## otherwise clean InN(10-10), reaction In(CH3)2* + H* → InCH3* + CH4(g) (elimination from an adsorbed fragment; the group's CH3 leaves with the other site's H) at two bonded surface atoms (In-H and N-In(CH3)2), 1.61 nm² cell
r2SCAN+rVV10 results
remark: the surface rearranged as it relaxed
Bader partial charge of the reacting hydrogen atom at the transition state: -0.04 e
Bader partial charge of the reacting carbon atom at the transition state: -0.36 e

## ZrO₂(001) (monoclinic, clean surface), etch step *OH + *OH → *O + H2O(g) (H2O forming from OH and a neighbouring OH; once the site has reacted with 2 HF), lateral cell size: 1.07 nm²
r2SCAN+rVV10 results
remark: the surface is metastable, as it has a lower form; charges from the smooth valence density
Bader effective charge of the reacting H atom at the reaction's saddle point: 0.67 e